compound & symmetry & method & states at Fermi level with spin-orbit coupling [per eV per atom] \\
\hline
BaCu4SbP2 & #123 & r2SCAN meta-GGA & 0.36 \\